{"formula": "trigonal ordered K1.5Na0.5O", "sg": "P-3m1", "xc": "DFT-PBEsol", "formation energy referenced to the P-3m1 phases of Na2O and K2O [meV atom⁻¹]": 5.762}